With HSE06 hybrid DFT, we obtain for ruthenium in an interstitial position in monoclinic HfO$_2$ [P2$_1$/c] (charge -1, spin 1/2, about C1 symmetry, nucleus: Hf with 7 O at 2.11 to 2.29 Å and 1 Ru at 2.72 Å, 2.72 Å from the atom with the most spin) (remark: hardly checked against measurements for such a metal; this charge is never the stable one; the isotropic part lacks core polarization) an isotropic hyperfine coupling constant of ¹⁷⁷Hf of -6.95 MHz and a ¹⁷⁷Hf dipolar HFC A$_{dip}$ (A∥ = A$_{iso}$ + 2A_dip) of -0.49 MHz.